Computed values

Task: estimate the RPBE//rev-vdW-DF2 result for SiH2F(ads) → SiH2(ads) + F(ads) on tetragonal MoSi2(110) (Mo/Si termination).
Answer: activation barrier from the adsorbed reactant 0.89 eV

Q: What does ωB97X-D3(BJ) give for gaseous HfCl4(py)⁻ (doublet, anion of: tetrachloro(pyridine)hafnium)?
A: The largest Cl-Hf-N angle is 117 degrees.